Simulation summary

Q: What does rev-vdW-DF2 give for the reaction SiBrCl3* → SiCl3* + Br* on Si-terminated NbSi2(10-12)?
A: The d(Si–Br) at the transition state for the bond being cleaved is 2.36 angstrom, the magnitude of the imaginary frequency at the transition state in the rigid-slab approximation is 87 cm^-1, the net adsorbate charge at the transition state from Bader analysis is -0.24 e and the zero-point energy correction to the forward activation energy is -0.02 eV.

Q: What does r2SCAN+rVV10//rev-vdW-DF2 give for PF2* on Ru(0001) (remark: the same calculation in rev-vdW-DF2 missed its lab check)?
A: The ΔE_form with HF, PH3 and H2 gases as the energy reference is -3.18 eV.

Q: What does r2SCAN ΔSCF on r2SCAN+rVV10 geometries give for a Co atom (bonded to 6 C, and to 2 Al and 2 Ru of the surface) of intact adsorbed CoCp2 on pristine RuAl(110) (1.00 nm⁻² coverage) (remark: not checked against measurements; partly dissociated, with a bond stretched by over 18%; at best metastable, as a reacted form is lower; less sure for a transition metal in a compound)?
A: The core-level Co 2p3/2 binding-energy shift (relative to Co bonded to 7 C in gaseous CoCp(CO)2, after adding the adsorbate-free surface's work function) is -3.13 eV, the initial-state part of the Co 2p3/2 shift (relative to Co bonded to 7 C in gaseous CoCp(CO)2, after adding the adsorbate-free surface's work function) is -0.05 eV and the final-state (screening) part of the Co 2p3/2 shift (relative to Co bonded to 7 C in gaseous CoCp(CO)2, after adding the adsorbate-free surface's work function) is -3.08 eV.

Q: What does r2SCAN + Kubo-Greenwood on PBEsol geometries give for vacancies created by randomly removing Si atoms in CoSi2 [Fm-3m] (concentration 18% on the silicon sublattice, 12.1 per 100 sites overall, frozen ions, orientationally averaged) (remark: not checked against measurements; the lattice partly rebuilt itself on relaxing; a cell changed shape, which a film might not allow; not fully relaxed)?
A: The residual electrical resistivity is 291 micro-ohm cm and the ρ_res/c (c = defect concentration) is 24 μΩ cm per % of sites.

Task: estimate the transition-state theory on r2SCAN+rVV10 result for the reaction [C4H10O3P]H* + Ru(EtCp)2 → [C4H10O3P]Ru(EtCp)* + EtCpH (Ru(EtCp)2 = bis(ethylcyclopentadienyl)ruthenium) at a full inhibitor layer of butylphosphonic acid (bound by BuPO3H2 + OH* → PC4H10O3* + H2O; 3.3 per nm²) on amorphous HfO2 with 6.7×10¹⁴ OH/cm² (surface cell area 1.19 nm², p = 10 Pa) (remark: not checked against measurements; from a constrained structure, not a true saddle; one patch of a glass that a learned potential made; with estimated vibrations).
Answer: kB T² d ln k/dT for the reaction from the adsorbed state at 250 °C 2.72 eV, log₁₀ of the Arrhenius prefactor for the surface reaction starting from the adsorbed state, in s⁻¹, at 250 °C 12.5, log10 of the forward rate constant from the adsorbed state (s⁻¹) at 250 °C -13.7, lg(k_rev/s⁻¹), T = 250 °C 3.0 and log10 of the reaction probability at 250 °C -25.4

Task: estimate the r2SCAN ΔSCF result for the nearest metal to an H on metal at an O vacancy holding one H (charge +1) in amorphous InGaZnO4 (cooled at 3 K/ps) (remark: not checked against measurements; a learned potential made the glass; without the cell's charged background, about 0.2 eV higher per unit of positive charge; most sites include a lasting rearrangement of the glass).
Answer: average Ga 2p binding energy shift for 9 sites occupied by Ga, with respect to the Ga average in the defect-free film 0.18 eV, min. ΔBE(Ga 2p) (9 Ga sites, vs. mean Ga BE of the defect-free film) -0.07 eV and highest gallium 2p binding-energy shift among the 9 sites occupied by gallium, with that element's mean in the defect-free film taken as zero 0.45 eV

Task: estimate the DFT-r2SCAN result for LuNi4B [P6/mmm].
Answer: a 4.8844 angstrom and cell length c 6.8639 angstrom
Experimentally, LuNi4B (P6/mmm) has a = 4.934, c = 6.918 Å (298 K).

Q: What does HSE06-D3(BJ)//r2SCAN+rVV10 give for the reaction Al* + 3 F* + Hhfac(g) → Al vacancy + AlF2(hfac)(g) + HF(g) at a top Al atom (originally bonded to 2 O and 2 F) on amorphous Al2O3 with 7.2 F per nm² (1.11 nm² cell) (remark: r2SCAN+rVV10 missed its lab check on which materials etch; one patch of a glass that a learned potential made; the surface is metastable, as it has a lower form)?
A: The overall energy of reaction per atom etched is 2.28 eV.

Q: What does DFT-PBEsol give for the band of the Si-O stretch of OH bonded to Si (mixed with the motion of the slab's own bonds; the lower in wavenumber of 2 such; one mode per cell) at the reacting site after the step O-H* + Hf(MeCp)2Me(OMe) → O-Hf(MeCp)2(OMe)* + CH4 on α-cristobalite SiO2(101) with 4.9 single silanols per nm² (1.6 nm² cell) (remark: such values missed their lab check in r2SCAN+rVV10; the product may have lower forms)?
A: The harmonic vibrational frequency is 922 cm^-1.

Task: estimate the PBEsol (partly with r2SCAN force constants) + T-matrix and Boltzmann transport result for yttrium at the magnesium position (Y_Mg) in MgO (N_defect = 1e20 cm^-3, charge state +1, free-carrier scattering omitted) (remark: the same calculation in r2SCAN missed its lab check on dopants that give free carriers; the defect's scattering is probably a little low).
Answer: thermal conductivity (lattice part, 200 K) 57.3 W/m-K, thermal conductivity (lattice part, 400 K) 30.5 W/m-K and thermal conductivity (lattice part, 600 K) 20.4 W/m-K

Q: What does PBE0-D3(BJ)//ωB97X-D3(BJ) give for Ta(NH2)⁺ formation from gas-phase TaO(NH2) (e⁻ + TaO(NH2) → Ta(NH2)⁺ + O + 2e⁻) (remark: not checked against measurements; a ground state's spin is unsure)?
A: The thermochemical threshold at 0 K is 14.66 eV.

Task: estimate the PBE0-D3(BJ)//ωB97X-D3(BJ) result for the gas-phase dissociation RuCpEt → RuCp + C2H5 (remark: not checked against measurements).
Answer: bond cleavage energy at 0 K 3.04 eV